Calculations on Cs2MoCdF6 (space group Fm-3m) with r2SCAN meta-GGA (remark: doubtful) yield a bulk modulus B of 43 GPa.
Calculations on TiW3 (space group Ama2) with PET-MAD-S 1.6 (machine-learned potential) yield a formation enthalpy of 0.00 eV/atom.
Calculations on Hf3WO8 (space group C222) with PET-OMat-S (machine-learned potential) yield an average volume per atom of 14.1 Å³/atom.
Calculations on Ta3NbCo8 (space group P3m1) with DFT (PBEsol) yield a lattice parameter along the a axis of 4.695 Å, a unit-cell edge length c of 7.656 Å, a ρ_calc of 12.58 g/cm^3 and a mean NN distance of 2.471 Å.
Calculations on Zr3Ge3N8 (space group C2) (-0.5% biaxial strain in the (100) plane) with DFT (PBEsol) yield a hole effective mass mh* harmonically averaged over directions of 0.927 m_e, a strain-induced change in total energy of 0.349 meV per atom and a mean in-plane stress (negative in compression) of -0.796 GPa.
Calculations on In2NAs (space group P3m1) with revPBE yield a calculated band gap of 0.00 eV.
Calculations on TaAl3 (space group I4/mmm) with DFT (PBE) yield a density of states N(E) averaged over approximately EF ± 0.2 eV of 0.391 states/eV per atom.
Calculations on NbSi3C4 (space group P3m1) with WC (remark: doubtful: it includes the strain energy of another functional's geometry) yield a formation enthalpy of -0.02 eV/atom.
With PBE+D3(BJ), we obtain for YMoSe3 (space group P3m1) (biaxial ε∥ = +1.2%, (0001) plane) an average volume per atom of 26.1 Å³/atom.
Calculations on Ag3In3Bi2 (space group Pmm2) (under 4 GPa) with DFT (PBE) yield an average volume per atom of 23.5 Å³/atom.
Calculations on TiZrC2 (space group P4/mmm) with DFT (PBE) yield a density of states N(E) averaged over approximately EF ± 0.2 eV of 0.157 states/eV per atom, a mean Fermi speed of 4.975 10⁵ m/s, a Hill-averaged shear modulus GH of 165.3 GPa, a Young's modulus (Voigt–Reuss–Hill average) of 399.4 GPa, an elastic tensor component C11 of 442.6 GPa and an elastic tensor component C12 of 133.8 GPa.
With PBE+U, we obtain for Ba4Zr3VO12 (space group P4/mmm) a largest local magnetic moment (spin contribution) of 1.000 Bohr magnetons.
With DFT (PBE), we obtain for TaMoN2 (space group Pmm2) a ρ_calc of 11.99 g/cm^3, a mean NN distance of 2.203 Å, a lattice parameter along the a axis of 2.872 Å, a unit cell dimension b of 2.913 Å, a unit-cell edge length c of 5.045 Å and a ⟨d⟩ from the Mo site to its 6 NNs of 2.219 Å.
Calculations on SiGe (space group P3m1) with optB88-vdW yield a calculated band gap of 0.69 eV. When Si0.5Ge0.5 (alloy, amorphous) is measured, the optical gap is 1.43 eV (film, hydrogenated a-Si,Ge:H, about 50 at.% Ge, magnetron sputtered, Tauc plot).
With DFT (PBE), we obtain for NiPd (space group R-3m) (on the lattice of NiCu) a density of states N(E) averaged over approximately EF ± 0.2 eV of 2.210 states/eV per atom, a mean Fermi speed of 2.564 10⁵ m/s and a largest local magnetic moment (spin contribution) of 0.000 Bohr magnetons.
Calculations on GeSi3 (space group R3m) (+1.2% [0001] uniaxial strain) with Tersoff (force field) yield a strain-induced change in total energy of 1.536 meV per atom and a uniaxial stress (+ tensile, − compressive) of 1.973 GPa.
With DFT-LDA, we obtain for antiperovskite Cu3PdN a calculated band gap of 0.00 eV.
With PBE+D3(BJ), we obtain for As2Sb2SeTe5 (space group Pm) (biaxial ε∥ = +0.5%, (001) plane) an average volume per atom of 28.5 Å³/atom.
With DFT (PBEsol), we obtain for InAlN2 (space group Cm) (biaxial ε∥ = -1.2%, (100) plane) an average volume per atom of 12.6 Å³/atom.
With DFT-LDA, we obtain for Si2CGe (space group I-42d) (-1% biaxial strain in the (001) plane) a lowest optical phonon frequency at Γ (imaginary shown as negative) of 154.7 cm⁻¹.
Calculations on Mn3Co3GaSn (space group P4mm) with DFT (PBEsol) yield a ρ_calc of 8.882 g/cm^3, a mean NN distance of 2.477 Å, a lattice parameter along the a axis of 3.888 Å, a unit-cell edge length c of 6.555 Å and a ⟨d⟩ from the Sn site to its 12 NNs of 2.658 Å.
With PET-MAD-S 1.6 (machine-learned potential), we obtain for YW6P4Cl4 (space group P-1) a bulk modulus B of 58 GPa.
Calculations on CuZnS2 (space group P3m1) (biaxial ε∥ = +3%, (0001) plane) with PET-MAD-S 1.6 (machine-learned potential) (remark: without LO-TO splitting) yield a top zone-centre optical mode of 314 cm⁻¹.
With DFT-LDA, we obtain for CoNiSi4 (space group P4/mmm) (biaxial ε∥ = -1%, (001) plane) a density of states N(E) averaged over approximately EF ± 0.2 eV of 0.191 states/eV per atom.
Calculations on Mo3ReS8 (space group P-6m2) (biaxial ε∥ = +1.5%, (0001) plane) with PBE+D3(BJ) yield a magnetic moment of 0.04 μB/atom.
With DFT (PBEsol), we obtain for Mg4GeSiO8 (space group P3m1) a lattice parameter along the a axis of 5.968 Å, a unit-cell edge length c of 4.871 Å, a ρ_calc of 3.602 g/cm^3, a mean NN distance of 1.808 Å, a shortest center-to-vertex distance in the Ge coordination polyhedron of 1.729 Å and a longest Ge–X distance (X = first-shell neighbor) of 1.789 Å.
With SevenNet-l3i5 (machine-learned potential), we obtain for MgZnSi2O6 (space group R3) a Hill-averaged shear modulus GH of 91.54 GPa, a Young's modulus (Voigt–Reuss–Hill average) of 235.9 GPa, an elastic tensor component C11 of 398.0 GPa, an elastic tensor component C12 of 151.3 GPa, an elastic tensor component C13 of 73.94 GPa and an elastic tensor component C33 of 309.0 GPa.
With DFT (PBE), we obtain for Mg3ZnO4 (space group C2/m) ((001) biaxial strain, ε∥ = +1.5%, ε⊥ = 0) a lowest optical phonon frequency at Γ (imaginary shown as negative) of 129.4 cm⁻¹.
Calculations on Sn3S5Se (space group P3m1) with PBE+D3(BJ) yield a calculated minimum direct energy gap of 1.211 eV.
Calculations on GaB3SbAs3 (space group R3m) with HSE06 hybrid DFT (remark: doubtful: the step to a band edge, which was taken from another method's bands, may not hold here) yield a calculated band gap of 0.41 eV.
Calculations on W2SSe2Te (space group P3m1) (ordered P3m1 structure with 13% unlike-atom pairs) with DFT-LDA (remark: doubtful: it includes the strain energy of another functional's geometry) yield an E_rel (reference: P3m1 ordering, 22% unlike pairs) of -5.991 meV per atom.
With DFT-LDA, we obtain for AsSbSe2Te (space group R3m) a formation enthalpy of -0.10 eV/atom.